Q: What does RPBE//rev-vdW-DF2 give for CH$_{3}$OH(a) → CH$_{3}$(a) + OH(a), NiSi(111), Ni/Si termination (remark: not checked against measurements)?
A: The energy change of the surface reaction, each species adsorbed on its own is -2.26 eV.

Q: What does transition-state theory on rev-vdW-DF2//r2SCAN+rVV10 give for dicarbonyl(methylcyclopentadienyl)(nitrosyl)molybdenum adsorbed on a full inhibitor layer of acetic acid (bound by AcOH + NH2* → C2H3O2* + NH3; 4.3 per nm²) on non-crystalline Si$_{3}$N$_{4}$ with 4.3 surface NH$_{2}$ and 4.3 surface NH per square nanometer (10 Pa gas pressure, 1.16 nm² cell) (remark: not checked against measurements; one patch of a glass that a learned potential made; the slab has a lower form; with estimated vibrations)?
A: The common logarithm of the fraction of sites occupied by the intact molecule at equilibrium at 250 °C, disregarding reactions is -7.6.

Task: estimate the r2SCAN-D4/SMD//B3LYP-D4 result for the aqueous cleavage of the Si-H bond of Si(SiH3)3-H (a cluster model of silicon) by OH⁻ with N(CH3)4⁺ (extra explicit H2O: 3, etchant: 1 mol/L, preassociated, mechanism: associative) (remark: this method missed its lab check).
Answer: Gibbs energy of activation at 25 °C taken as the largest increase from the reactants or any preceding minimum 69.2 kJ mol⁻¹ and per-bond log10 TST rate (rate in s⁻¹) for 1 M preassociated etchant at T = 25 °C 0.7

Q: What does r2SCAN-D4//ωB97X-D3(BJ) give for the unimolecular decomposition of SnFI$_{3}$(g) to SnI$_{3}$(g) and F(g) (remark: not checked against measurements)?
A: The bond cleavage energy at 0 K is 4.39 eV.

Q: What does r2SCAN-D4//ωB97X-D3(BJ) give for the SH⁻ + Nb(SH) fragmentation channel in DEA to gaseous Nb(SH)$_{2}$ (remark: not checked against measurements)?
A: The thermodynamic energy threshold E$_{thr}$ at 0 K is 1.43 eV.

Task: estimate the r2SCAN result for an O atom (bonded to 1 In, 1 Ga and 2 Zn; 2.81 Å from the defect) at an O vacancy (charge +2; the missing O was bonded to 3 In and 1 Zn; nearest metals In at 2.2 Å, Zn at 2.3 Å, In at 2.4 Å, In at 2.6 Å and Ga at 3.1 Å) in glassy InGaZnO$_{4}$ (remark: such values missed their lab check; a learned potential made the glass).
Answer: NQCC C_Q for ¹⁷O -2.94 MHz and electric field gradient asymmetry parameter 0.64

Q: What does PBEsol give for Y$_{4}$PdGa$_{12}$ (#229) (DFT-r2SCAN optimised crystal structure)?
A: The Sharvin conductance per unit area through the (001) plane is 0.280 ×10¹⁵ S/m², the Sharvin conductance per unit area through the (110) plane is 0.278 ×10¹⁵ S/m² and the Sharvin conductance per unit area through the (111) plane is 0.282 ×10¹⁵ S/m².

Q: What does ωB97M-V//ωB97X-D3(BJ) give for cleavage of the InCl$_{2}$–OH bond in gas-phase InCl$_{2}$(OH) (remark: not checked against measurements)?
A: The bond cleavage energy at 0 K is 3.48 eV.

Q: What does DD-PBE0 + transition-state theory with r2SCAN prefactors give for amorphous indium gallium zinc oxide (In:Ga:Zn = 2:1:1 in atomic ratio) with interstitial hydrogen (171-atom supercell, sample 3) (remark: a learned potential made the glass; the activation energy is too high, to judge by measurements; the highest saddle's energy is only estimated)?
A: The Arrhenius E$_{a}$ of defect diffusivity D, charge +1, 100–400 °C is 1.49 eV and the log10 D$_{0}$ (cm²/s), q = +1, 100–400 °C is 0.1.

Task: estimate the r2SCAN result for a Ga atom (neighbours O at 1.87, 1.91 and 1.96 Å; nearest metal Ga at 2.89 Å; 1.64 Å from the defect) with the most spin in its sphere at an O vacancy holding one H (charge 0; as H on metal; the missing O was bonded to 3 In and 1 Ga; nearest metals Ga at 1.6 Å, In at 2.3 Å, In at 2.5 Å, In at 3.6 Å and Ga at 3.8 Å) in amorphous oxide with a metal composition of In:Ga:Zn = 3:1:1 (remark: a learned potential made the glass; it may ionize in a larger cell; this form is never the stable one in HSE06).
Answer: s-channel spin population in the atom's projector augmented-wave sphere 0.173 electrons, p spin population ρ$_{p}$ inside the atom's PAW sphere 0.089 electrons and n$_{d}$↑ − n$_{d}$↓ in the atom's PAW sphere 0.006 electrons

Task: estimate the r2SCAN ΔSCF on r2SCAN+rVV10 geometries result for a C atom (bonded to O and Co; C-O 1.14 Å, C-Co 1.75 Å) of intact adsorbed Co(CO)3(NO) on (111)-oriented CoSi$_{2}$ with a bare surface ending in the atomic planes Si, Co, Si (at a coverage of 0.91/nm²) (remark: its lab check passed, but had no case like this; at best metastable, as a reacted form is lower).
Answer: binding energy E$_{b}$ of the carbon 1s level with respect to the Fermi energy after calibration to one experimental line 286.50 eV

Task: estimate the ωB97M(2)//PBE0-D3(BJ) result for the gas-phase reaction BH2Ph → BH + C6H6 (remark: not checked against measurements).
Answer: reaction enthalpy ΔH$_{r}$ at T = 298 K 385.0 kJ mol⁻¹

Task: estimate the CCSD(T)//ωB97X-D3(BJ) result for the dissociative ionization channel Mg(allyl)(g) + e⁻ → Mg⁺(g) + allyl(g) + 2 e⁻ (remark: not checked against measurements).
Answer: thermodynamic energy threshold E$_{thr}$ at 0 K 8.20 eV

Q: What does LAK on r2SCAN geometries give for an H atom (neighbours In at 1.87 Å (which has 5 O), In at 2.08 Å (4 O), Zn at 2.17 Å (4 O); nearest O at 2.56 and 2.69 Å) at an O vacancy holding two H (charge 0; as two H on metals; the missing O was bonded to 3 In; nearest metals In at 1.9 Å, In at 2.2 Å, In at 2.3 Å, Zn at 2.9 Å and Zn at 3.2 Å) in amorphous oxide with a metal composition of In:Ga:Zn = 4:2:3 (remark: such values missed their lab check, which had only other elements; a learned potential made the glass)?
A: The C_Q (e²qQ/h) of ²H is 0.045 MHz and the electric field gradient asymmetry parameter is 0.64.

Q: What does r2SCAN + Landauer transport give for the Σ29 (730)[001] symmetric tilt grain boundary in fcc Cu (remark: this method missed its lab check)?
A: The specific resistance (resistance × area) is 0.150 fΩ m², the average reflection probability R is 14.7 % and the specific Landauer conductance (per unit area) is 0.9830 ×10¹⁵ S/m².

Task: estimate the PBEsol + defect scattering theory result for interstitial C in YSi (Cmcm) (remark: not checked against measurements).
Answer: orientationally averaged specific residual resistivity (dilute limit) 45.6 μΩ cm per at.%